MS-PBEl gives tetragonal TaCoNi2 [I-4m2] a theoretical Eg of 0.00 eV.
SOGGA11-X gives monoclinic Cu2In2SiGeSe8 [C2] a theoretical Eg of 3.78 eV.
HSE06 predicts that orthorhombic Ba5SrTiO8 [Immm] has a theoretical Eg of 3.49 eV.
WC gives rhombohedral TaIrCu3Ni [R3m] a theoretical Eg of 0.00 eV.
HSE06 predicts that monoclinic Bi4S5Se [C2/m] has a theoretical Eg of 1.06 eV.
rev-vdW-DF2 gives a 2D sheet of ZrSSe a theoretical Eg of 0.62 eV.
HSE06 predicts that the (110) surface of Sc2NiAl [P4/mmm] (4.5 Å film) has a theoretical Eg of 0.00 eV.
HSE06 gives a (110) film of Sc4Ru3Si (about 9 Å thick (on the ordered crystal's own axes), with Os for the outermost Ru) a theoretical Eg of 0.00 eV.